Simulation summary

We ran HSE06 on r2SCAN geometries on an O atom (bonded to 3 In and 1 Zn; 2.73 Å from the defect) at an O vacancy (charge 0; the missing O was bonded to 3 In; nearest metals In at 1.7 Å, In at 1.8 Å, In at 2.1 Å, Zn at 3.1 Å and In at 3.2 Å) in InGaZnO4 (amorphous) (remark: such values missed their lab check; a learned potential made the glass) and found that its C_Q(¹⁷O) is -2.28 MHz.